| formula | space group | method | V/N [Å^3/atom] |
|---|---|---|---|
| Cu₂Bi₂Pb₂O₄TeSe | P4mm | r2SCAN+rVV10 | 18.7 |
| Ag₁₆Cu₇RhP₈O₃₂ | P1 | DFT-r2SCAN | 12.8 |
| AlNiF₇ | P2₁/c | DFT-r2SCAN | 11.0 |
| Pt4CuAg3 | P2/m | r2SCAN+rVV10 | 15.2 |